Task: estimate the r²SCAN+D3(BJ) result for SnAu₂H₈ [P1̄] (+1.6% uniaxial deformation along [100]).
Answer: distance from gold to the furthest atom in its first coordination sphere 2.011 Å and mean transverse strain ε_trans -0.297 %